Calculated properties

When Mg9In2Sn (P4/mmm) is calculated with r²SCAN, the DOS at the Fermi level is 0.39 per eV per atom.

We ran r²SCAN on CoMn2Te4 (Fd-3m) and found that its DOS at the Fermi level is 0.46 per eV per atom.

When ZrTiFe2 (P4/mmm) is calculated with r²SCAN, the DOS at the Fermi level is 0.81 per eV per atom.

When La3AgFe4O12 (Pm) is calculated with r2SCAN+U, the DOS at the Fermi level is 0.35 per eV per atom.

We ran r²SCAN on Mg2Ir5SiB2 (P4/mbm) and found that its DOS at the Fermi level is 0.12 per eV per atom.

We ran r²SCAN on Nd2BiO2 (I4/mmm) and found that its DOS at the Fermi level is 0.14 per eV per atom.

We ran r²SCAN on Sc3Ni2Zn3 (P-62m) and found that its DOS at the Fermi level is 0.64 per eV per atom.

When TaCu2Zn (P4/mmm) is calculated with r²SCAN, the DOS at the Fermi level is 0.62 per eV per atom.